WPO4F (space group C2/c) / r2SCAN+rVV10 / density of states within about 0.4 eV of the Fermi energy: 0.654 states/eV per atom
MoTiV2S8 (space group Pmm2), cadmium-for-vanadium substitution (site 2 of 2), sublattice concentration 1/4 / r2SCAN+D3(BJ) / ΔE_sub: 5.06 eV
SnPb4Te5 (space group I4/mmm) / MACE-MPA-0 (machine-learned potential) / elastic stiffness c44: 12.34 GPa / Poisson's ratio (Hill): 0.273 / polycrystalline P-wave velocity: 2.945 km/s / transverse sound velocity vt of the polycrystalline aggregate: 1.645 km/s / θD from elastic constants: 166.9 K
GaIn4Ag3Ba2 (space group C222), magnesium-for-indium substitution (site 3 of 3), sublattice concentration 1/12 / HISS / density of states within about 0.4 eV of the Fermi energy: 0.443 states/eV per atom